tetragonal Hf3NbRu2 in I-4m2 was studied in MACE-MPA-0 (machine-learned potential), where its v_t (polycrystal) equals 2.109 km s⁻¹ and its Debye temperature from elastic constants equals 268.3 K. Within PET-OMAD-S (machine-learned potential), tetragonal ordered Ir2PdIn0.5Ga2.5 in I4/mmm is found to have a v_t (polycrystal) of 1.947 km s⁻¹ and a Debye temperature from elastic constants of 268.0 K. Within rigid-ion Morse (force field), monoclinic Mg4CoNiO6 in C2/m is found to have a v_t (polycrystal) of 4.741 km s⁻¹ and a Debye temperature from elastic constants of 740.6 K. AlZn3 in R-3m was studied in PBEsol, where its v_t (polycrystal) equals 1.586 km s⁻¹ and its Debye temperature from elastic constants equals 218.4 K. Within PET-OMAD-S+D3(BJ) (machine-learned potential), monoclinic ordered Cu2ZrSe1.5S1.5 in Cm is found to have a v_t (polycrystal) of 2.096 km s⁻¹ and a Debye temperature from elastic constants of 265.9 K. tetragonal ScRuCo2C in P4/mmm was studied in PBEsol, where its v_t (polycrystal) equals 3.984 km s⁻¹ and its Debye temperature from elastic constants equals 584.8 K. triclinic Ge4RuP4 in P1 was studied in PBEsol, where its v_t (polycrystal) equals 3.816 km s⁻¹ and its Debye temperature from elastic constants equals 480.7 K. tetragonal Mn2VAl3 in P4/mmm was studied in PBEsol, where its v_t (polycrystal) equals 4.021 km s⁻¹ and its Debye temperature from elastic constants equals 563.0 K. Within PBEsol, Al3P2N in I-4m2 is found to have a v_t (polycrystal) of 4.518 km s⁻¹ and a Debye temperature from elastic constants of 590.0 K. La2PtCu in Amm2 was studied in HSE06, where its v_t (polycrystal) equals 1.268 km s⁻¹ and its Debye temperature from elastic constants equals 144.9 K. trigonal C2NbMo3 in P-3m1 was studied in PBEsol, where its v_t (polycrystal) equals 4.162 km s⁻¹ and its Debye temperature from elastic constants equals 592.0 K. Within PET-MAD-S 1.6+D3(BJ) (machine-learned potential), tetragonal ordered Cd2As0.5P0.5At in I-4 is found to have a v_t (polycrystal) of 1.207 km s⁻¹ and a Debye temperature from elastic constants of 126.0 K. monoclinic Mg2SrWO6 in C2/m was studied in PBEsol, where its v_t (polycrystal) equals 3.222 km s⁻¹ and its Debye temperature from elastic constants equals 453.4 K. tetragonal ordered ZrSi0.5Ge0.5O4 in I-4m2 was studied in PET-OMAD-S (machine-learned potential), where its v_t (polycrystal) equals 4.214 km s⁻¹ and its Debye temperature from elastic constants equals 625.1 K. Within r2SCAN, tetragonal LaY2InN in P4/mmm is found to have a v_t (polycrystal) of 3.058 km s⁻¹ and a Debye temperature from elastic constants of 349.3 K. Within r2SCAN, triclinic Na2YAgI2Br4 in P1 is found to have a v_t (polycrystal) of 1.273 km s⁻¹ and a Debye temperature from elastic constants of 131.9 K. Within PBEsol, Mg4HgO5 in C2/m is found to have a v_t (polycrystal) of 3.467 km s⁻¹ and a Debye temperature from elastic constants of 527.0 K. Within PBEsol, GeSi2 in C2/m is found to have a v_t (polycrystal) of 4.138 km s⁻¹ and a Debye temperature from elastic constants of 495.3 K. monoclinic Pt3Pd6TlCd2 in C2/m was studied in PBEsol, where its v_t (polycrystal) equals 1.682 km s⁻¹ and its Debye temperature from elastic constants equals 225.8 K. Within PBEsol, Cs2Au2Se3S in Amm2 is found to have a v_t (polycrystal) of 1.340 km s⁻¹ and a Debye temperature from elastic constants of 142.2 K. trigonal ordered Hf0.5Zr1.5In in P-3m1 was studied in PET-OMAD-S (machine-learned potential), where its v_t (polycrystal) equals 2.299 km s⁻¹ and its Debye temperature from elastic constants equals 275.1 K. Within PBEsol, triclinic CuAgHgGeS3Te in P1 is found to have a v_t (polycrystal) of 1.806 km s⁻¹ and a Debye temperature from elastic constants of 213.3 K. Within PBEsol, orthorhombic Y2PtGe in Amm2 is found to have a v_t (polycrystal) of 2.252 km s⁻¹ and a Debye temperature from elastic constants of 267.9 K. Within HSE06, orthorhombic TaMo2Mn in Immm is found to have a v_t (polycrystal) of 3.260 km s⁻¹ and a Debye temperature from elastic constants of 440.1 K. monoclinic CsAuZnTeSe in C2/m was studied in PET-MAD-S 1.6 (machine-learned potential), where its v_t (polycrystal) equals 1.149 km s⁻¹ and its Debye temperature from elastic constants equals 120.5 K. K4Na3AgO4 in I-42m was studied in MACE-MPA-0 (machine-learned potential), where its v_t (polycrystal) equals 1.887 km s⁻¹ and its Debye temperature from elastic constants equals 243.5 K. orthorhombic PtSiS in Pca2_1 was studied in PBEsol, where its v_t (polycrystal) equals 3.177 km s⁻¹ and its Debye temperature from elastic constants equals 417.9 K. orthorhombic Ga3PAs2 in Imm2 was studied in r2SCAN, where its v_t (polycrystal) equals 3.212 km s⁻¹ and its Debye temperature from elastic constants equals 378.8 K. Within LDA, tetragonal LuInP2O8 in I-4m2 is found to have a v_t (polycrystal) of 3.445 km s⁻¹ and a Debye temperature from elastic constants of 516.8 K. monoclinic ZrSnTaSe4Te2 in Cm was studied in PBEsol, where its v_t (polycrystal) equals 1.499 km s⁻¹ and its Debye temperature from elastic constants equals 166.1 K. Within PBEsol, orthorhombic NiZnAl in Pmmm is found to have a v_t (polycrystal) of 3.279 km s⁻¹ and a Debye temperature from elastic constants of 444.6 K. Within r2SCAN, orthorhombic PtPd in Pmmn is found to have a v_t (polycrystal) of 1.786 km s⁻¹ and a Debye temperature from elastic constants of 243.2 K.